formula & symmetry & measured & theory & result \\
\hline
BiInTe & P$\bar{3}$m1 & - & HSE06 with spin-orbit coupling & SOC-induced band gap narrowing (HSE06) 0.00 eV; non-SOC HSE06 bandgap 0.00 eV \\
KGeH$_3$ & Pnma & - & r²SCANh & total magnetic moment per atom 0.00 μB per atom \\
FeScRuO5 & I4/mmm & - & r²SCAN+U & density ρ 4.63 g/cm3; energy relative to the most stable decomposition products 282 meV atom⁻¹ \\
NiO & P6$_3$/mmc & NiO (phase not stated): band gap 3.7 eV (from high-temperature measurements, conductivity and photoconductivity) & HSE06 hybrid DFT & computed electronic band gap 4.44 eV \\